Simulation summary

HSE06 hybrid DFT run on MoTi₄ in P1̄, No. 2 finished: density of states within about 0.4 eV of the Fermi level = 0.821 states/eV per atom
r2SCAN+rVV10 run on CuHf₄Ir₃ in Pmm2, No. 25, Mn-on-Cu substitution (Mn_{Cu}), 1 of 4 replaced finished: density of states within about 0.4 eV of the Fermi level = 0.623 states/eV per atom
HSE06 hybrid DFT run on AsIn₇P₆ in P1, No. 1, Sn-on-P substitution (Sn_{P}) (site 1 of 3), 1 of 18 replaced (remark: doubtful: the k-mesh, or the interpolation on it, may be too coarse) finished: computed widest gap near the Fermi level = 0.843 eV
r2SCAN meta-GGA run on FeMn₅ in P1, No. 1 finished: lattice constant a = 2.449 Å, lattice constant b = 4.649 Å, lattice constant c = 5.810 Å, density = 8.881 g/cm³, mean distance to the nearest neighbour = 2.400 Å, mean distance from Fe to its 12 nearest neighbours = 2.433 Å
r2SCAN meta-GGA run on L12 Cu₃Pt, Sb-on-Cu substitution (Sb_{Cu}), 1 of 24 replaced finished: density of states within about 0.4 eV of the Fermi level = 0.303 states/eV per atom
r2SCAN meta-GGA run on Co₃Hg₂ZnZr₃ in Amm2, No. 38 finished: density of states within about 0.4 eV of the Fermi level = 0.680 states/eV per atom, spin polarisation near the Fermi level = -10.85 %, largest spin moment on one atom = 1.677 μB
r2SCAN meta-GGA run on CdS₂Se₂Zn₃ in Amm2, No. 38 finished: energy of formation = -0.85 eV/atom
HSE06 hybrid DFT run on CaCuLaSe₂Te in Cmcm, No. 63, Mg-on-Cu substitution (Mg_{Cu}), 1 of 6 replaced finished: substitution energy = 0.06 eV
HSE06 hybrid DFT run on Pb₃Se₂Te in P2/m, No. 10, neutral Se vacancy (V_{Se}) (site 3 of 3), 24-site supercell, all Δμ = 0 relative to the elemental phases (remark: doubtful: it includes the strain energy of another functional's geometry) finished: defect formation energy = 2.44 eV
HSE06 hybrid DFT run on Sr2YSbO6 in P21/c finished: shortest distance between two atoms = 1.985 Å
DFT (PBEsol) run on (1 0 0) Ac₂CsF₇ surface in Cmmm, No. 65, 3.9-Å-thick slab finished: computed smallest direct gap = 5.287 eV
DFT (PBEsol) run on Ba₄BrHN₂ in R3̄m, No. 166 finished: hole mass (harmonic mean over directions) = 1.226 m_e, shear modulus (Hill average) = 19.64 GPa, Young's modulus (Hill average) = 50.49 GPa, elastic constant C11 = 68.53 GPa, elastic constant C12 = 27.07 GPa
HSEsol run on Ba₃Cu₂O₅, (010)-oriented film, approximately 8 Å thick, indexed in the ordered unit cell, with Ca on the outermost Ba sites finished: ionization energy = 4.21 eV
r2SCAN meta-GGA run on AuPdSc₂ in P4/mmm, No. 123 finished: energy of formation = -0.91 eV/atom
PET-OMat-S (machine-learned potential) run on FeGa₅Ta in P4/mmm, No. 123 finished: volume = 15.7 Å³/atom
DFT (PBEsol) run on HfO₆PbSr₂ in P2₁/c, No. 14 (remark: doubtful) finished: hole mass (harmonic mean over directions) = 1.140 m_e